Computed values

formula  space group  system  experiment  theory  remark  result
K₂Ag₂ThS₄  C2/m  -1.6% [100] uniaxial strain  -  SevenNet-0 (machine-learned potential)  -  lowest Γ-point phonon frequency excluding acoustic modes (imaginary reported as negative) 51.96 cm⁻¹
MgBeHg₂S₄  I4̄2m  -  -  HISS  -  computed minimum direct energy gap 2.593 eV; hole effective mass (harmonic mean over directions) 0.423 m_0; G_Hill 27.29 GPa; Young's modulus (Voigt–Reuss–Hill average) 72.73 GPa; elastic constant C11 99.08 GPa; elastic constant C12 60.46 GPa
Sc₂O₂S  P3̄m1  -  -  DFT (PBEsol)  -  lowest Γ-point phonon frequency excluding acoustic modes (imaginary reported as negative) 195.1 cm⁻¹
AlPSe4  I-4  -  -  MN12-SX  -  computed minimum direct energy gap 2.745 eV
LuMo₅  P4/mmm  +1% [100] uniaxial strain  -  r2SCAN meta-GGA  doubtful  lowest Γ-point phonon frequency excluding acoustic modes (imaginary reported as negative) 63.70 cm⁻¹
Hf₂RhAu₃  P4mm  -0.5% [110] uniaxial strain  -  HISS  -  mean atomic volume 17.6 Å3/atom
CaAu₂AgZn₂  P3̄m1  -  -  r2SCAN meta-GGA  -  a-axis length 4.464 angstrom; c-axis length 6.650 angstrom; mass per unit volume 9.732 g/cm3; mean nearest-neighbour distance 2.731 angstrom
VGa  Cmcm  +1.5% biaxial strain in the (001) plane  -  DFT (PBEsol)  -  mean atomic volume 13.9 Å3/atom
NiAs-type SnCu  -  (0001) in-plane biaxial strain of -1%  -  r2SCAN meta-GGA  -  relative change in the (0001) interplanar spacing 0.776 %
Mg₂AlGaAs₂O₂  Pc  -  -  DFT-LDA  -  conduction-band effective mass 0.16 m_0
B₄P₃Sb  P3m1  +0.5% [11̄00] uniaxial strain  -  r2SCAN meta-GGA  doubtful: the gap is so narrow that the bands may be crossed or inverted  computed minimum direct energy gap 1.348 eV
Al₇P₆Sb  R3m  -  -  SevenNet-l3i5 (machine-learned potential)  -  lowest Γ-point phonon frequency excluding acoustic modes (imaginary reported as negative) 42.66 cm⁻¹
K₃Ta₂NbO₉  Cmmm  -  -  SevenNet-l3i5 (machine-learned potential)  -  formation energy -2.59 eV atom⁻¹
Ca3Zn3BiAs2H3  R3  -  -  r2SCAN meta-GGA  -  mean atomic volume 18.2 Å3/atom
SnGe2SiTe8  P-4  -  -  MACE-MPA-0 (machine-learned potential)  -  elastic constant C44 10.26 GPa; Poisson's ratio from the Hill-averaged bulk and shear moduli 0.310; aggregate compressional wave velocity V_P 2.116 km s⁻¹; aggregate shear-wave velocity V_S 1.111 km s⁻¹; θ_D from the mean sound velocity 111.8 K
W₂Mo₂Si₇Ge  I4mm  -  -  r2SCAN meta-GGA  -  a-axis length 4.556 angstrom; c-axis length 15.71 angstrom; mass per unit volume 8.438 g/cm3; mean nearest-neighbour distance 2.591 angstrom; distance from germanium to the closest atom in its first coordination shell 2.612 angstrom; d_max from Ge to its first coordination shell 2.662 angstrom
ScAuSe₂  R3̄m  -  -  HSE06 hybrid DFT  -  mass per unit volume 6.282 g/cm3; mean nearest-neighbour distance 2.484 angstrom; a-axis length 3.989 angstrom; c-axis length 23.01 angstrom; Se-site bond length averaged over the 4 nearest neighbours 2.634 angstrom
WC-type ZrS  P6̄m2  (101̄0) in-plane biaxial strain of -2%  -  GFN1-xTB (tight binding)  -  density of states N(E) averaged over approximately E_F ± 0.2 eV 1.360 states/eV per atom; ⟨v_F⟩ 0.638 10⁵ m/s; strain-induced change in total energy 6.429 meV/atom; half-trace of the in-plane stress tensor (compression negative) -2.746 GPa
Ti₃Cd₂  R3̄m  -  -  PET-OMat-S (machine-learned potential)  without LO-TO splitting  highest phonon wavenumber at q = 0 (without LO–TO splitting) 206 cm⁻¹
PtPO₂F₆  Cmmm  -  -  r2SCAN+rVV10  -  density of states N(E) averaged over approximately E_F ± 0.2 eV 0.359 states/eV per atom; spin polarization near the Fermi level -95.85 %; maximum atom-resolved spin moment 0.392 Bohr magnetons
Nb₃Pd₂  I4/mmm  (001) in-plane biaxial strain of +1.5%  unstrained Nb0.6Pd0.4 (alloy, α-Mn type, I-43m): density = 10.2 g/cm³  r2SCAN meta-GGA  -  a-axis length 2.836 angstrom; c-axis length 20.91 angstrom; mass per unit volume 9.704 g/cm3; mean nearest-neighbour distance 2.836 angstrom; distance from palladium to the closest atom in its first coordination shell 2.836 angstrom; d_max from Pd to its first coordination shell 2.876 angstrom
MgHf2C  P63/mmc  -  -  optB88-vdW  -  computed electronic band gap 0.00 eV
SrCa₃SiGeO₈  C2  -  -  r2SCAN+D3(BJ)  doubtful  hole effective mass (harmonic mean over directions) 1.882 m_0
Cr₃N  P6₃22  (0001) in-plane biaxial strain of -1.5%  -  PET-OMat-S (machine-learned potential)  -  lowest Γ-point phonon frequency excluding acoustic modes (imaginary reported as negative) 127.7 cm⁻¹